Simulation summary

| Formula | Case | Method | Remark | Result |
|---|---|---|---|---|
| methylated amorphous SiO2 (a model of SiOCH), with 2.8 Si-CH3 and 1.4 OH per nm² | reaction O-H* + MoOF4 → O-MoF4(OH)*, 1.45 nm² cell | ωB97M-V//r2SCAN+rVV10 | r2SCAN+rVV10 missed its lab check on barriers; a higher saddle may lie on the way; an unconfirmed saddle; one patch of a glass that a learned potential made; the slab may have a lower form | surface reaction barrier starting from the adsorbed state 1.79 eV; ETS relative to the separated reactants 0.89 eV |
| otherwise H-terminated 4H-SiC(0001̄) with bilayer steps | reaction SiH2(g) → SiH2* (addition to dangling bonds; the Si atom bridges the two sites) at two neighbouring atoms of a step's edge (bare Si and bare Si), slab model with a 2.62 nm² lateral cell | ωB97M-V//r2SCAN+rVV10 | r2SCAN+rVV10 missed its lab check on barriers; a spin crossing wasn't calculated; the saddle may be that of another motion | barrier height referenced to the adsorbed state 0.03 eV; activation energy of the reverse reaction 1.83 eV |
| Si(111) with a full layer of Cl, one on each top Si atom | etch step (*Si)SiCl3 → *SiCl + SiCl2(g) (SiCl2 leaving; once the site has reacted with 2 HCl), periodic surface cell, 1.15 nm² in area | r2SCAN+rVV10 | this method missed its lab check on barriers; includes the strain of a crowded layer | activation barrier 0.43 eV; barrier for the reverse step, starting from an intermediate 0.49 eV; effective activation energy Ea,eff (largest uphill climb from any state to a later one, desorption included) 0.48 eV |
| otherwise H-passivated Ge(001)-2×1 surface | reaction SiH2Cl2(g) → SiH2Cl* + Cl* (dissociative adsorption; SiH2Cl goes to the Ge atom and Cl to the Si atom) at the two atoms of one dimer (bare Ge and bare Si), slab model with a 2.56 nm² lateral cell | r2SCAN+rVV10 | this method missed its lab check on barriers; a barrierless path may exist | barrier height referenced to the adsorbed state 0.10 eV; ETS relative to separated reactants -0.28 eV; activation energy of the reverse reaction 1.74 eV; overall kinetic barrier (largest cumulative energy climb between any state and a later one) 0.10 eV |
| bare anatase TiO2(101) | etch step CH3F(g) → CH3 (on 1 O) + F (on 1 Ti) (CH3F breaking its C-F bond), 1.16 nm² cell | HSE06-D3(BJ)//r2SCAN+rVV10 | not checked against measurements | E(TS) − E(adsorbed state) 1.77 eV; transition state energy with respect to the separated reactants 1.19 eV; activation energy of the reverse reaction 2.42 eV |
| clean TiN(100) | reaction C5H13O2Si* → C3H7* + C2H6O2Si* at a full inhibitor layer of trimethoxy(propyl)silane (bound by Si(nPr)(OMe)3 → SiC5H13O2* + CH3O*; 1.7 per nm²), 1.78 nm² of surface per supercell | optB88-vdW//r2SCAN+rVV10 | r2SCAN+rVV10 missed its lab check on layers' densities and losses; an unconfirmed saddle; the saddle may be that of another motion | activation energy 1.57 eV |
| GaN(101̄0) clean surface | reaction NH3(g) → NH2* + H* (dissociative adsorption; NH2 goes to the Ga atom and H to the N atom) at two top atoms that surface each other across a trough (bare Ga and bare N), slab model with a 1.32 nm² lateral cell | HSE06-D3(BJ)//r2SCAN+rVV10 | r2SCAN+rVV10 missed its lab check on barriers | barrier height referenced to the adsorbed state 0.21 eV; ETS relative to separated reactants -1.43 eV; activation energy of the reverse reaction 0.27 eV |
| hydroxylated (0001) surface of α-Al₂O₃ with a bridging OH density of 15.3 nm⁻² | reaction O-H* + Ti(OiPr)4 → O-Ti(OiPr)3* + iPrOH (first ligand exchange), slab model with a 1.37 nm² lateral cell | RPBE//r2SCAN+rVV10 | r2SCAN+rVV10 missed its lab check on barriers | barrier height referenced to the adsorbed state 1.44 eV; ETS relative to separated reactants 2.31 eV; energy barrier of the reverse surface reaction, from adsorbed products 1.40 eV; maximum uphill energy along the full pathway through desorption, from any state to any later one 2.31 eV |
| β-Si₃N₄(0001) substrate with reactive-site densities of 6.0 NH₂/nm² and 6.0 NH/nm² | reaction N-H* + N-SiH2I* → (N)2SiH2* + HI (later ligand exchange; following N-H* + SiH2I2 → N-SiH2I* + HI; the grafted Si is bonded to one NH of the surface), slab model with a 1.50 nm² lateral cell | r2SCAN+rVV10 | this method missed its lab check on barriers | activation barrier 0.74 eV; energy barrier of the reverse surface reaction, from adsorbed products 0.72 eV; maximum uphill energy along the full pathway through desorption, from any state to any later one 1.08 eV |
| a-InGaZnO₄ slab with 6.9 surface OH per nm² | reaction aniline → NHPh* + H* (by N-H scission), 1.16 nm² of surface per supercell | rev-vdW-DF2//r2SCAN+rVV10 | r2SCAN+rVV10 missed its lab check on barriers; one patch of a glass that a learned potential made; the slab has a lower form | surface reaction barrier starting from the adsorbed state 0.45 eV; ETS relative to the separated reactants -0.54 eV |
| a-HfO₂ slab with 6.7 surface OH per nm² | reaction MoOF4 → MoOF3* + F*, 1.19 nm² of surface per supercell | ωB97M-V//r2SCAN+rVV10 | r2SCAN+rVV10 missed its lab check on barriers; a higher saddle may lie on the way; includes a rearrangement of the surface; one patch of a glass that a learned potential made; other bonds change too; the adsorbed molecule has a nearly broken bond | surface reaction barrier starting from the adsorbed state 0.92 eV |
| Cu₂O(100) with bridging OH at an areal density of 5.6/nm², standing in for copper's native oxide | reaction O-H* + hexyne → O-(hexyne·H)* (hexyne = 3-hexyne), 1.43 nm² of surface per supercell | HSE06-D3(BJ)//r2SCAN+rVV10 | r2SCAN+rVV10 missed its lab check on barriers; a lower path may exist | surface reaction barrier starting from the adsorbed state 1.98 eV; ETS relative to the separated reactants 1.14 eV |
| bare Cu(111) | reaction C5H9O2* + H2O → tBuCOOH + OH* at a full inhibitor layer of pivalic acid (bound by tBuCOOH → C5H9O2* + ½ H2; 3.4 per nm²), 1.48 nm² cell | r2SCAN+rVV10 | this method missed its lab check on layers' densities and losses; a higher saddle may lie on the way | surface reaction barrier starting from the adsorbed state 0.84 eV; ETS relative to the separated reactants -0.35 eV |
| clean TiC(100) | reaction BuSH → C4H9S* + H* (by C-H scission; BuSH = butanethiol), 1.21 nm² of surface per supercell | rev-vdW-DF2//r2SCAN+rVV10 | r2SCAN+rVV10 missed its lab check on barriers | surface reaction barrier starting from the adsorbed state 1.18 eV; ETS relative to the separated reactants 0.23 eV |
| clean (110) surface of molybdenum | reaction AcOH → C2H3O2* + H* (by C-H scission; AcOH = acetic acid), 1.12 nm² of surface per supercell | rev-vdW-DF2//r2SCAN+rVV10 | r2SCAN+rVV10 missed its lab check on barriers; the adsorbed molecule has a nearly broken bond | surface reaction barrier starting from the adsorbed state 0.68 eV |
| Ge(100)-(2×1):H, one H per surface dimer atom | reaction Ge-H* + MoO2Cl2 → Ge-Cl* + MoHO2Cl (ligand's swap with surface hydrogen), slab model with a 1.28 nm² lateral cell | r2SCAN+rVV10 | not checked against measurements | barrier height referenced to the adsorbed state 0.89 eV; ETS relative to separated reactants 0.41 eV; energy barrier of the reverse surface reaction, from adsorbed products 0.23 eV; maximum uphill energy along the full pathway through desorption, from any state to any later one 1.17 eV |
| GaP(110) clean surface | reaction Mg (adatom) + Ga (top layer) → Mg (top layer) + Ga (adatom) (an adatom's exchange into the top layer), slab model with a 1.25 nm² lateral cell | r2SCAN+rVV10 | not checked against measurements | activation barrier 1.25 eV; reverse barrier relative to an intermediate state 1.17 eV |
| hydrogenated amorphous silicon carbonitride (SiCN:H) with 21% H (modelled as Si46N32C26H28) | reaction Si-H + H2O → Si-OH + H2 of one molecule with one Si-H bond, at one 1.49 Å bond picked as typical, with the attacked Si bonded to 1 H, 1 N and 2 C, and the leaving H to 1 Si | rev-vdW-DF2 on r2SCAN+rVV10 geometries | barely checked against measurements; the glass is a bond-switching model; other bonds change too; this glass's gap and easiest reactions may be those of defects; probably about 0.2 eV too low, to judge by coupled cluster on molecules | activation energy relative to the molecule's lowest-energy state next to the bond 1.63 eV |
| bare WC(0001), ending in W | reaction Ru(EtCp)2 → C14H17Ru* + H* (by C-H scission; Ru(EtCp)2 = bis(ethylcyclopentadienyl)ruthenium) at a full inhibitor layer of aniline (bound by aniline → C6H6N* + ½ H2; 3.4 per nm²), less one molecule per cell,, 0.88 nm² of surface per supercell | rev-vdW-DF2//r2SCAN+rVV10 | not checked against measurements; crowded by its periodic images | surface reaction barrier starting from the adsorbed state 0.66 eV |
| clean (0001) surface of ruthenium | reaction C6H6 → C6H5* + H* (by C-H scission), 1.01 nm² of surface per supercell | rev-vdW-DF2//r2SCAN+rVV10 | r2SCAN+rVV10 missed its lab check on barriers | surface reaction barrier starting from the adsorbed state 0.85 eV; ETS relative to the separated reactants -1.54 eV |